C4H8N10S8 in P-1 by RS-DDH -> computed direct gap Eg,dir 2.393 eV
Bi4HgZnRb4Cs4 in C2/m, monoclinic, at 1 GPa by DD-RSH-CAM -> computed direct gap Eg,dir 1.483 eV